Simulation summary

## indium gallium aluminum nitride InGaAlN3 [Cm]
HSE06 hybrid DFT results
average volume per atom: 12.2 A^3/atom

## W-Ta-Mo compound W2TaMo3 [P2/m]
DFT (PBEsol) results
lowest Γ-point phonon frequency excluding acoustic modes (imaginary reported as negative): 120.6 cm⁻¹
e-ph coupling constant: 0.250
conduction-electron mean free path at room temperature: 19.55 nm

## La-Co-Ni compound La2Co3Ni [R-3m]
DFT (PBEsol) results
formation energy: -0.12 eV/atom

## cesium sodium iodide CsNa2I3 [P-3m1]
DFT-LDA results
remark: without LO-TO splitting
ω_max(Γ): 175 cm⁻¹